{"formula": "tetragonal Bi₂FeAlO₆", "sg": "#123", "xc": "PBE+U", "remark": "doubtful", "maximum spin magnetic moment on a single atom [μB]": 4.149}